First-principles data

## ordered Hg0.25Zn0.75Se (Pmn21)
strained cells' stresses (r2SCAN+rVV10) results
P-wave modulus M as provided to AMSET: 96 GPa

## Co5Al4Si (P4/mmm)
r2SCAN, from the optical spectrum results
free-carrier plasma frequency ωp: 4.21 eV